DFT results

In the lab, undoped HfO2 (phase not stated) shows a band gap of 5.9 eV. Calculations on a neutral O monovacancy in rutile hafnium(IV) oxide (24-atom simulation cell) with PBE0@PBE yield a calculated widest band gap in the vicinity of the Fermi level of 3.328 eV and a calculated electronic gap between occupied and empty levels of 2.805 eV.
Calculations on Ag3ClBr2 (space group P-3m1, #164) with HSEsol yield a calculated widest band gap in the vicinity of the Fermi level of 1.937 eV and a calculated electronic gap between occupied and empty levels of 1.937 eV.
Calculations on In2AlPAs2 (space group Cm) with DFT (r2SCAN) yield a calculated widest band gap in the vicinity of the Fermi level of 0.929 eV and a calculated electronic gap between occupied and empty levels of 0.929 eV.
Calculations on P substituting for C (site 1 of 2) in SnSi3C4 (space group R3m, #160) ((111) biaxial strain ε∥ = -0.5% (ordered-cell indexing), 1 of 16 sublattice sites) with DFT-PBEsol yield a calculated widest band gap in the vicinity of the Fermi level of 1.162 eV and a calculated electronic gap between occupied and empty levels of 0.000 eV.
Calculations on Al substituting for Zn in Mg3ZnO4 (space group R-3m, #166) (25% Al substitution) with PBEsol+D3(BJ) yield a calculated widest band gap in the vicinity of the Fermi level of 1.152 eV and a calculated electronic gap between occupied and empty levels of 0.000 eV.
As measured, Mg0.5Zn0.5O (alloy) has a band gap of 4.5 eV (film, metastable solid solution). With RPBE, we obtain for a neutral Zn antisite on the Mg site in MgZnO2 (space group P-6m2, #187) (32-atom simulation cell) a calculated widest band gap in the vicinity of the Fermi level of 1.546 eV and a calculated electronic gap between occupied and empty levels of 1.546 eV.
In experiments on CuCrSnS4 (cubic, Fd-3m), the band gap is 0.9 eV. Calculations on CuCrSnS4 (space group Imma, #74) with hybrid DFT (HSE06) yield a calculated widest band gap in the vicinity of the Fermi level of 1.126 eV, a calculated electronic gap between occupied and empty levels of 1.126 eV and a maximum site-projected spin moment of 2.995 μB.
With r2SCAN+rVV10, we obtain for Ga substituting for Si (site 2 of 3) in wollastonite (monocalcium silicate) (space group P-1, #2) (1/6 substitution) a calculated widest band gap in the vicinity of the Fermi level of 5.073 eV and a calculated electronic gap between occupied and empty levels of 0.000 eV.
With hybrid DFT (HSE06), we obtain for PbSi3O8 (space group C2, #5) (remark: doubtful) a calculated widest band gap in the vicinity of the Fermi level of 3.686 eV.
When PbF2 (CaF2 type, Fm-3m) is measured, the band gap is 5.0 eV (approximate). Calculations on alpha-plumbous fluoride (space group Pnma, #62) with HSE03 yield a calculated widest band gap in the vicinity of the Fermi level of 5.506 eV and a calculated electronic gap between occupied and empty levels of 5.506 eV.
Calculations on Ga substituting for Ge (site 1 of 2) in Ge2SiN4 (space group Cc) (1 in 8) with DFT-PBEsol yield a calculated widest band gap in the vicinity of the Fermi level of 2.334 eV and a calculated electronic gap between occupied and empty levels of 0.000 eV.
As measured, InP (F-43m) has a band gap of 1.42 eV. Calculations on cubic indium monophosphide (space group F-43m, #216) with r2SCANh yield a calculated widest band gap in the vicinity of the Fermi level of 1.675 eV and a calculated electronic gap between occupied and empty levels of 1.675 eV.
With DFT-PBEsol, we obtain for a neutral O monovacancy (next to 1 Ge, 1 Si and 1 Sn) in Sn2SiGeO8 (space group Immm, #71) (24-atom simulation cell) a calculated widest band gap in the vicinity of the Fermi level of 1.639 eV and a calculated electronic gap between occupied and empty levels of 1.639 eV.
With DFT-PBEsol, we obtain for a neutral interstitial O atom in GaAl5P6 (space group P1, #1) (48-atom simulation cell) a calculated widest band gap in the vicinity of the Fermi level of 1.514 eV and a calculated electronic gap between occupied and empty levels of 1.514 eV.
Experiment gives undoped La2Ti2O7 (P21) an optical gap of 4.0 eV. Calculations on Y substituting for La (12-fold site) in orthorhombic lanthanum dititanate (space group Cmc21, #36) (1/8 substitution) with hybrid DFT (HSE06) yield a calculated widest band gap in the vicinity of the Fermi level of 4.507 eV and a calculated electronic gap between occupied and empty levels of 4.507 eV.
Calculations on AgAuO (space group Cmme, #67) with HSE03 yield a calculated widest band gap in the vicinity of the Fermi level of 1.366 eV and a calculated electronic gap between occupied and empty levels of 1.366 eV.
With r2SCAN0, we obtain for N substituting for O (site 3 of 4) in WMoO6 (space group Cmm2, #35) (4.17% N substitution) (remark: doubtful) a calculated widest band gap in the vicinity of the Fermi level of 2.404 eV.
In experiments on Si3N4 (γ, spinel, Fd-3m), the band gap is 5.05 eV. With DFT (r2SCAN), we obtain for willemite-II trisilicon tetranitride (space group I-43d, #220) a calculated widest band gap in the vicinity of the Fermi level of 4.737 eV and a calculated electronic gap between occupied and empty levels of 4.737 eV.
Calculations on O substituting for N (site 2 of 6) in InAl5N6 (space group P3m1, #156) (4.17% O substitution) with DFT (r2SCAN) yield a calculated widest band gap in the vicinity of the Fermi level of 1.188 eV and a calculated electronic gap between occupied and empty levels of 0.000 eV.
With DFT-PBE, we obtain for Sb substituting for Ge (site 4 of 5) in Ge5Si9 (space group R3m, #160) (1/15 substitution) a calculated widest band gap in the vicinity of the Fermi level of 0.569 eV and a calculated electronic gap between occupied and empty levels of 0.000 eV.
Calculations on a two-dimensional crystal of Pt4S4TeSe3 with DFT (LDA) yield a calculated widest band gap in the vicinity of the Fermi level of 1.238 eV and a calculated electronic gap between occupied and empty levels of 1.238 eV.
Calculations on NaBaPdH3 (space group P63/mmc, #194) with PBE0@PBE yield a calculated widest band gap in the vicinity of the Fermi level of 3.063 eV and a calculated electronic gap between occupied and empty levels of 3.063 eV.
Calculations on Al4BAs4Sb (space group P1) with MS2 yield a calculated widest band gap in the vicinity of the Fermi level of 0.523 eV and a calculated electronic gap between occupied and empty levels of 0.523 eV.
Calculations on Sb substituting for Ge (site 1 of 4) in GeSi2 (space group P3m1) (1 in 12) with PW91 yield a calculated widest band gap in the vicinity of the Fermi level of 0.477 eV and a calculated electronic gap between occupied and empty levels of 0.000 eV.